Mo2RuIr5Al4 [I4/mmm, No. 139], -1.6% strain applied along the [100] axis; PBEsol; mean density of states in a window of roughly ±0.4 eV centred on EF: 0.326 states/eV per atom; E_strain: 3.924 meV per atom; stress along the uniaxial loading direction (positive for tension): -5.765 GPa